When a Fe-for-Pt substitution (Fe_Pt) in YbPt3 (space group Pm-3m, no. 221) (1/24 substitution) is calculated with DFT (PBEsol) (remark: doubtful: the reference from which the result counts may be unsound), the substitution energy E_sub is 0.58 eV.
We ran DFT (PBEsol) on a neutral Hf vacancy (13-fold site) in Hf6RuAl2 (space group P-62m) (27-atom cell) and found that its near-Fermi-level density of states (DOS, window half-width ≈ 0.4 eV) is 0.957 states/eV per atom.
We ran PET-OMAD-S (machine-learned potential) on Ti2Ru (space group Cmcm, no. 63) and found that its V/N is 14.8 Å^3/atom.
We ran optB88-vdW on the (100) facet of Fe2ZrSi2 (space group I4/mmm, no. 139) (5.7 Å slab) and found that its work function is 4.50 eV.
We ran rSCAN on Hg2MgBe2Se3Te2 (space group Cm) and found that its harmonic mean of the directional hole effective masses is 0.462 m0 and its median optical transition energy is 4.794 eV.
We ran PET-OMat-S (machine-learned potential) on the (001) surface of tolovkite (IrSbS) (space group P213) (12.1 Å film) and found that its surface energy σ is 1.05 J/m².
We ran HSE06 hybrid DFT on a Hf-for-Zr substitution (Hf_Zr) in Zr2Ir2NiCuAl2 (space group P-4m2, no. 115) (with 12.5% hafnium) (remark: doubtful: the cells may differ in a second way, such as a distortion that only some of them made, so their differences needn't come from the stated change) and found that its near-Fermi-level density of states (DOS, window half-width ≈ 0.4 eV) is 0.469 states/eV per atom.
We ran DFT (PBEsol) on TiTaNb2C3 (space group R3m, no. 160) and found that its V/N is 11.9 Å^3/atom.
When the (110) facet of half-Heusler TiNiSb (8.3 Å slab) is calculated with HSE06 hybrid DFT (remark: doubtful: it includes the strain energy of another functional's geometry), the surface energy σ is 1.22 J/m².
When the (001) surface of LiAlH4 (space group I41/a) (7.8 Å film) is calculated with r2SCAN meta-GGA, the calculated E_g is 4.96 eV.
We ran rVV10 on a neutral Se-on-S antisite (site 2 of 2) in Hf4S2Se5Te (space group P3m1) (48-atom cell, from the pure elements) and found that its defect formation enthalpy ΔH_f is 0.61 eV.
When BaCaNi (space group P2_1/m, no. 11) is calculated with DFT (PBEsol) (remark: without LO-TO splitting), the ω_max(Γ) is 182 cm⁻¹.
We ran DFT (PBEsol) on the (101) facet of Rh5AgIn4 (space group P4/mmm, no. 123) (6.2 Å slab) and found that its calculated E_g is 0.00 eV.
We ran rev-vdW-DF2 on Mn4BrClI10 (space group Imm2, no. 44) and found that its E_f is -0.67 eV atom⁻¹.
We ran r2SCAN meta-GGA on Ti3Fe5RuSi2Ge (space group Cm) and found that its aggregate shear-wave velocity V_S is 4.507 km s⁻¹ and its Debye temperature Θ_D from the average sound velocity is 653.5 K.
When CrPS3Te (space group C2/m, no. 12) is calculated with r2SCAN+rVV10, the unit-cell parameter a is 11.75 Å, the lattice parameter b is 7.657 Å, the cell length c is 6.240 Å, the calculated density is 3.631 g/cm³, the average distance from each atom to its closest neighbor is 2.174 Å and the conventional unit cell angle β is 90.70 °.
We ran DFT-LDA on In11SnSe12 (space group Cm, no. 8) and found that its near-Fermi-level density of states (DOS, window half-width ≈ 0.4 eV) is 0.184 states/eV per atom.
When Ga4Al2AsSb5 (space group P1, no. 1) is calculated with M08-HX, the calculated maximum bandgap in the neighbourhood of the Fermi energy is 2.755 eV and the calculated highest occupied to lowest unoccupied eigenvalue gap is 2.755 eV.
We ran r2SCAN+SOC on the (100) facet of ZrCuGa (space group Pnma, no. 62) (12.9 Å slab) (remark: doubtful: it includes the strain energy of another functional's geometry) and found that its surface energy σ is 2.11 J/m².
We ran r2SCAN meta-GGA on the (100) facet of Pd7SnGe2 (space group I4/mmm, no. 139) (8.0 Å slab) and found that its surface energy σ is 1.30 J/m².
When the (100) facet of Sr3Cr2O8 (space group C2, no. 5) (8.6 Å slab) is calculated with DFT-LDA (remark: doubtful: it includes the strain energy of another functional's geometry), the surface energy σ is 1.00 J/m².
When a neutral P-site vacancy (V_P) in Ba3Sb2P (space group P-62m, no. 189) (calculated in a cell of 36 atoms) is calculated with RS-DDH (remark: doubtful), the calculated maximum bandgap in the neighbourhood of the Fermi energy is 0.567 eV, the calculated highest occupied to lowest unoccupied eigenvalue gap is 0.567 eV and the net spin magnetic moment per cell is 1 Bohr magnetons.
When Tl2SeI4 (space group I4/mmm, no. 139) is calculated with HISS, the calculated E_g is 2.38 eV.
We ran HSE06 hybrid DFT on a Sb-for-Te substitution (Sb_Te) in CuGa2Te4 (space group P-42m, no. 111) (1/16 substitution) and found that its near-Fermi-level density of states (DOS, window half-width ≈ 0.4 eV) is 0.311 states/eV per atom.
We ran r2SCAN+rVV10 on a Fe-for-Ir substitution (Fe_Ir) in IrAg2Zn5 (space group C2/m, no. 12) (1/4 substitution) (remark: doubtful: it includes the strain energy of another functional's geometry) and found that its substitution energy E_sub is 1.11 eV.
When Ca6PdBi2 (space group P-62m, no. 189) is calculated with BEEF-vdW, the near-Fermi-level density of states (DOS, window half-width ≈ 0.2 eV) is 0.718 states/eV per atom.
When a neutral S-site vacancy (V_S) (site 2 of 2) in CsScS2 (space group R3m, no. 160) (vs. pure elements, 28 atoms/cell) is calculated with HSE06 hybrid DFT (remark: doubtful: it includes the strain energy of another functional's geometry), the defect formation enthalpy ΔH_f is 4.77 eV.
When the (101) facet of La2Rh2Pd (space group P4/mbm, no. 127) (5.1 Å slab) is calculated with DFT (PBEsol), the work function is 2.94 eV.
When Hg substituting for Au in Au3In4 (space group I-43d) (1 in 12) is calculated with DFT (PBEsol), the near-Fermi-level density of states (DOS, window half-width ≈ 0.4 eV) is 0.320 states/eV per atom.
We ran r2SCAN+SOC on Nb substituting for Ta in Ta2RuCo5 (space group Cmmm) (1 in 8) (remark: doubtful: it includes the strain energy of another functional's geometry) and found that its substitution energy E_sub is 0.30 eV.
We ran DFT (PBEsol) on MgSc4Zr (space group P4/mmm, no. 123) and found that its lowest Γ-point phonon frequency excluding acoustic modes (imaginary reported as negative) is 83.25 cm⁻¹.
When a neutral Al-on-Pt antisite in Ir3PtAl4 (space group P4/mmm) (32-atom cell) is calculated with r2SCAN meta-GGA, the near-Fermi-level density of states (DOS, window half-width ≈ 0.4 eV) is 0.223 states/eV per atom.